Computed values

hybrid DFT (HSE06) predicts that Sc6Ga2O (space group Fm-3m) (remark: doubtful: it includes the strain energy of another functional's geometry) has a formation enthalpy of -1.00 eV/atom.
AM05 predicts that TiCu3 (space group Pmmn) has an electronic density of states near the Fermi level (within about 0.2 eV) of 0.668 states/eV per atom.
DFT (PBEsol) gives NaAlAsH (space group P6₃mc) a cell volume per atom of 18.5 A^3/atom.
hybrid DFT (HSE06) predicts that Cd₂Al (space group Cmmm) has an electronic density of states near the Fermi level (within about 0.2 eV) of 0.298 states/eV per atom.
RPA@r2SCAN predicts that GaN (space group P4₂/mnm) has an E − EWZ of 59.96 meV per atom.
M06-2X gives In₂GaAl₃As₆ (space group P4̄m2) (using the In₂GaAl₃Sb₆ cell parameters) a theoretical direct gap Eg,dir of 1.988 eV.
hybrid DFT (HSE06) gives LaInS₂ (space group R3̄m) a theoretical direct gap Eg,dir of 0.617 eV and a mh* (harmonic average over directions) of 0.400 mₑ.
DFT (r2SCAN) predicts that Cu₂CdGeTe₄ (space group I4̄2m) (pressurized to 2 GPa) has a relative volume variation of -3.510 %.